Calculated properties

Cs2GeCl2At2 [I4/mmm], same cell size and shape as Cs2SnCl2At2
functional: SCAN
direction-averaged hole mass mh (harmonic mean): 1.037 mₑ

C12H6N2O2S2 [P21/c], at p = 6 GPa
functional: rVV10
direction-averaged hole mass mh (harmonic mean): 1.539 mₑ

C8H4N2S2 [P21/c], at 3 GPa
functional: r²SCAN+D4
direction-averaged hole mass mh (harmonic mean): 1.893 mₑ

MgIn2Se2Te2 [C2], under biaxial strain of -3.6% in the (001) plane, other dimensions fixed
functional: OFR2
direction-averaged hole mass mh (harmonic mean): 0.262 mₑ

Si3Ge5 [R3m], +1.5% biaxial strain in the (0001) plane
functional: DFT-PBEsol
remark: doubtful: the gap is so narrow that the bands may be inverted
direction-averaged hole mass mh (harmonic mean): 0.139 mₑ

RbKHfCl6 [I-4]
functional: DFT (LDA)
remark: doubtful
direction-averaged hole mass mh (harmonic mean): 2.093 mₑ

Al2TeS4 [C2/m], shear strain of +3% between the [010] and [100] directions
functional: rev-vdW-DF2
direction-averaged hole mass mh (harmonic mean): 0.839 mₑ
E_strain: 0.522 meV atom⁻¹
σ_shear: 0.240 GPa

B7P3As2Sb2 [R3m]
functional: GFN1-xTB (tight binding)
direction-averaged hole mass mh (harmonic mean): 0.261 mₑ

ordered In0.5Ga0.5S0.75Se0.25 [R3m]
functional: rev-vdW-DF2
direction-averaged hole mass mh (harmonic mean): 0.260 mₑ

Cs2PtCl4IBr [I4mm]
functional: DFT-PBEsol
direction-averaged hole mass mh (harmonic mean): 1.081 mₑ

LaBiH2I4 [C2/m]
functional: rVV10
direction-averaged hole mass mh (harmonic mean): 1.213 mₑ

Rb2CdGeSe4 [I-4]
functional: PBEsol+D3
direction-averaged hole mass mh (harmonic mean): 0.580 mₑ

KPbCoH6 [Cm]
functional: DFT-r2SCAN
remark: doubtful
direction-averaged hole mass mh (harmonic mean): 2.665 mₑ

Pb2TiO4 [I4/mmm]
functional: TASK
remark: doubtful
direction-averaged hole mass mh (harmonic mean): 0.475 mₑ

Mg3Zn3S4Se2 [P3m1], uniaxial [1-100] strain of -2%
functional: DFT-r2SCAN
direction-averaged hole mass mh (harmonic mean): 0.486 mₑ
E_strain: 1.980 meV atom⁻¹
tension-positive uniaxial stress: -1.381 GPa

NaCu2VS4 [P-42m], under uniaxial strain of +2.4% in the [110] direction, other dimensions fixed
functional: DFT (LDA)
remark: doubtful
direction-averaged hole mass mh (harmonic mean): 0.821 mₑ